Within PBEsol, AgAu₃Pd₃ in #176 is found to have a volume of 15.9 Å^3/atom.

Within HSE12, HgCaO₂(112̄0) in #166 (3.6 Å film) is found to have a theoretical band gap of 4.99 eV.